{"compound": "monoclinic KNH2(110)", "space_group": "P2_1/m, #11", "system": "terminated by H over H and KN, from the bulk band edges", "method": "r2SCAN+rVV10", "ionization potential [eV]": 3.12}
{"compound": "MgZnCoF6", "space_group": "P-31c", "system": "(10-12) surface, ending in 2 F over 2 F and ZnCo, from the bulk band edges", "method": "r2SCAN+U", "ionization potential [eV]": 7.78}
{"compound": "spinel Sc2CdSe4", "system": "selenium-on-cadmium antisite defect (Se_{Cd}), in the growth that favours it most", "method": "r2SCAN+rVV10 with HSE06 band edges", "remark": "further charges may be stable", "formation energy at the VBM for charge state +2 [eV]": 0.79, "formation energy at the VBM for charge state +1 [eV]": 0.96, "formation energy at the VBM for charge state 0 [eV]": 1.18}
{"compound": "cubic Hg3Se2Cl2", "space_group": "I2_13, #199", "system": "chlorine-on-selenium antisite defect (Cl_{Se}), in the growth that favours it most", "method": "r2SCAN+rVV10 with HSE06 band edges", "defect formation energy E^f for a mid-gap Fermi level [eV]": 0.38}
{"compound": "tetragonal Gd2Ba3O7(105)", "space_group": "I4/mmm, #139", "system": "terminated by Ba over 5 O", "method": "r²SCAN", "vacuum work function [eV]": 3.71}
{"compound": "Mg7Al22O40", "space_group": "Cm", "method": "r²SCAN", "V/N [A^3/atom]": 9.4}
{"compound": "alpha-Al2O3", "space_group": "R-3c, #167", "system": "fluorine–germanium complex (F_{O}–Ge_{Al})", "method": "HSE06", "remark": "some electrons of F_O–Ge_Al(-3) may be the host's own", "net spin magnetic moment m_s at defect charge -3 [μB]": 1}
{"compound": "rutile TiO2", "system": "oxygen–titanium divacancy (Va_{O}–Va_{Ti})", "method": "HSE06", "remark": "sensitive to the host's soft mode; the host may rearrange around v_O–v_Ti(0); the host may rearrange around v_Ti(0)", "binding energy (neutral defects, positive if bound) [eV]": 4.57}